Calculated properties

According to r²SCAN+rVV10, a surface W atom (bonded to 10 W, and to Al of the adsorbate; level with the adsorbate-free surface's top heavy atom; one of 2 alike) beside reacted AlCl3 (split into AlCl (on W) and 2 × Cl (on W)) on bare W(110) (coverage 0.88 per nm²) (remark: other products may be lower) has a smallest bonded W–W distance of 2.65 Å, a largest bond length d(W–W) of 3.27 Å and a surface–adsorbate W–Al bond length of 2.57 Å.